crystal  system  theory  remark  result
a-InGaZnO$_4$ model prepared by cooling at 270 K/ps  O atom (bonded to 2 In and 2 Zn; 3.94 Å from the defect) at interstitial H (charge +1; as a hydroxyl; nearest metals Zn at 2.3 Å, In at 2.6 Å, Ga at 2.6 Å, Zn at 2.7 Å and In at 3.0 Å)  HSE06 on r²SCAN geometries  such values missed their lab check; a learned potential made the glass  ¹⁷O quadrupole coupling C_Q (eQV_zz/h) -1.64 MHz
non-crystalline In–Ga–Zn oxide with [In]:[Ga]:[Zn] = 4:2:3  O atom (bonded to 2 In, 1 Ga and 1 Zn at 1.90 to 2.17 Å), defect-free, quenched sample 1  LAK on r²SCAN geometries  such values missed their lab check; a learned potential made the glass  ¹⁷O quadrupole coupling C_Q (eQV_zz/h) 1.62 MHz
amorphous In2O3  O atom (bonded to 3 In at 2.10 to 2.26 Å), defect-free, quenched sample 2  LAK on r²SCAN geometries  such values missed their lab check; a learned potential made the glass  ¹⁷O quadrupole coupling C_Q (eQV_zz/h) 5.09 MHz
non-crystalline In–Ga–Zn oxide with [In]:[Ga]:[Zn] = 1:3:6  O atom (bonded to 1 In, 1 Ga and 2 Zn; 3.67 Å from the defect) at an O vacancy (charge +2; the missing O was bonded to 2 Ga and 1 Zn; nearest metals Ga at 1.8 Å, Zn at 2.0 Å, Ga at 2.7 Å, Zn at 3.0 Å and Zn at 3.5 Å)  HSE06 on r²SCAN geometries  such values missed their lab check; a learned potential made the glass; includes a lasting rearrangement of the glass  ¹⁷O quadrupole coupling C_Q (eQV_zz/h) 2.19 MHz
non-crystalline In–Ga–Zn oxide with [In]:[Ga]:[Zn] = 4:1:1  O atom (bonded to 2 In and 2 Zn; 3.32 Å from the defect) at an O vacancy (charge +2; the missing O was bonded to 3 In and 1 Ga; nearest metals In at 2.2 Å, In at 2.4 Å, Ga at 2.6 Å, In at 2.8 Å and In at 3.8 Å)  LAK on r²SCAN geometries  such values missed their lab check; a learned potential made the glass  ¹⁷O quadrupole coupling C_Q (eQV_zz/h) 1.56 MHz
non-crystalline In–Ga–Zn oxide with [In]:[Ga]:[Zn] = 2:1:1  O atom (bonded to 2 In and 1 Ga; 3.51 Å from the defect) at an O vacancy (charge +2; the missing O was bonded to 4 In; nearest metals In at 2.1 Å, In at 2.5 Å, In at 2.6 Å, In at 2.7 Å and Zn at 3.6 Å)  r2SCAN meta-GGA  such values missed their lab check; a learned potential made the glass  ¹⁷O quadrupole coupling C_Q (eQV_zz/h) 3.69 MHz; η$_Q$ 0.39
amorphous Ga-Zn mixed oxide with a molar Ga-to-Zn ratio of 1:1  O atom (bonded to 4 Zn at 1.90 to 2.08 Å), defect-free, quenched sample 1  LAK on r²SCAN geometries  such values missed their lab check; a learned potential made the glass  ¹⁷O quadrupole coupling C_Q (eQV_zz/h) 1.66 MHz
amorphous Ga-Zn mixed oxide with a molar Ga-to-Zn ratio of 1:5  O atom (bonded to 4 Zn; 2.63 Å from the defect) at an O vacancy holding one H (charge -1; as H on metal; the missing O was bonded to 4 Zn; nearest metals Zn at 1.8 Å, Zn at 1.8 Å, Zn at 2.2 Å, Zn at 2.7 Å and Zn at 3.3 Å)  LAK on r²SCAN geometries  such values missed their lab check; a learned potential made the glass; metals trap two of the electrons, and in HSE06 such forms are almost never as stable as charge +1  ¹⁷O quadrupole coupling C_Q (eQV_zz/h) -2.03 MHz
non-crystalline In–Ga–Zn oxide with [In]:[Ga]:[Zn] = 2:2:1  O atom (bonded to 3 In and 1 Zn; 3.46 Å from the defect) at interstitial H (charge -1; as H on metal; nearest metals In at 1.8 Å, Ga at 1.9 Å, Zn at 3.3 Å, In at 3.4 Å and In at 3.4 Å)  HSE06 on r²SCAN geometries  such values missed their lab check; a learned potential made the glass; usually not the lowest form at this charge; includes a lasting rearrangement of the glass  ¹⁷O quadrupole coupling C_Q (eQV_zz/h) 2.64 MHz
amorphous Ga$_2$O$_3$  O atom (of a hydroxyl; neighbours Ga at 1.89 Å (which has 4 O), Ga at 1.94 Å (5 O); H at 0.998 Å; 1.0 Å from the defect) at an O vacancy holding two H (charge +2; as one H on metal and a hydroxyl; the missing O was bonded to 3 Ga; nearest metals Ga at 1.8 Å, Ga at 1.9 Å, Ga at 2.2 Å, Ga at 2.8 Å and Ga at 2.9 Å)  LAK on r²SCAN geometries  such values missed their lab check; a learned potential made the glass  ¹⁷O quadrupole coupling C_Q (eQV_zz/h) 4.58 MHz; η$_Q$ 0.79
non-crystalline In–Ga–Zn oxide with [In]:[Ga]:[Zn] = 5:1:6  O atom (bonded to 1 In, 1 Ga and 1 Zn; 2.50 Å from the defect) at an O vacancy holding one H (charge -1; as H on metal; the missing O was bonded to 1 In, 1 Ga and 1 Zn; nearest metals Ga at 1.6 Å, In at 2.2 Å, Zn at 2.9 Å, In at 3.3 Å and In at 3.5 Å)  LAK on r²SCAN geometries  such values missed their lab check; a learned potential made the glass; it may ionize in a larger cell; metals trap two of the electrons, and in HSE06 such forms are almost never as stable as charge +1  ¹⁷O quadrupole coupling C_Q (eQV_zz/h) 4.58 MHz
non-crystalline In–Ga–Zn oxide with [In]:[Ga]:[Zn] = 2:1:2  O atom (neighbours Zn at 2.02 Å (which has 3 O), In at 2.19 Å (6 O), In at 2.22 Å (5 O), In at 2.24 Å (6 O); 3.19 Å from the defect) at interstitial H (charge -1; as H on metal; nearest metals Zn at 1.6 Å, Ga at 1.8 Å, In at 3.0 Å, Zn at 3.5 Å and In at 3.5 Å)  HSE06 on r²SCAN geometries  such values missed their lab check; a learned potential made the glass; usually not the lowest form at this charge; includes a lasting rearrangement of the glass  ¹⁷O quadrupole coupling C_Q (eQV_zz/h) 2.00 MHz; η$_Q$ 0.79
non-crystalline In–Ga–Zn oxide with [In]:[Ga]:[Zn] = 3:1:1  O atom (bonded to 2 In, 1 Ga and 1 Zn; 2.49 Å from the defect) at an O vacancy holding two H (charge 0; as two H on metals; the missing O was bonded to 3 In and 1 Ga; nearest metals Ga at 1.8 Å, In at 2.3 Å, In at 2.7 Å, In at 2.7 Å and In at 3.4 Å)  HSE06 on r²SCAN geometries  such values missed their lab check; a learned potential made the glass; the sign means little, as η is near 1  ¹⁷O quadrupole coupling C_Q (eQV_zz/h) 1.87 MHz
amorphous Ga-Zn mixed oxide with a molar Ga-to-Zn ratio of 5:1  O atom (bonded to 3 Ga and 1 Zn at 1.85 to 2.10 Å), defect-free, quenched sample 2  LAK on r²SCAN geometries  such values missed their lab check; a learned potential made the glass  ¹⁷O quadrupole coupling C_Q (eQV_zz/h) 3.54 MHz
non-crystalline In–Ga–Zn oxide with [In]:[Ga]:[Zn] = 1:1:2  O atom (bonded to 1 In, 1 Ga and 2 Zn; 3.16 Å from the defect) at an O vacancy holding one H (charge +1; as H on metal; the missing O was bonded to 1 In, 1 Ga and 2 Zn; nearest metals Zn at 1.9 Å, Zn at 1.9 Å, In at 2.3 Å, Ga at 2.9 Å and Ga at 3.6 Å)  LAK on r²SCAN geometries  such values missed their lab check; a learned potential made the glass  ¹⁷O quadrupole coupling C_Q (eQV_zz/h) 3.70 MHz
amorphous In-Ga mixed oxide with a molar In-to-Ga ratio of 1:2  O atom (bonded to 2 In and 2 Ga; 3.62 Å from the defect) at interstitial H (charge +1; as a hydroxyl; nearest metals Ga at 2.3 Å, In at 2.5 Å, Ga at 2.7 Å, Ga at 2.8 Å and In at 3.1 Å)  HSE06 on r²SCAN geometries  such values missed their lab check; a learned potential made the glass  ¹⁷O quadrupole coupling C_Q (eQV_zz/h) 2.56 MHz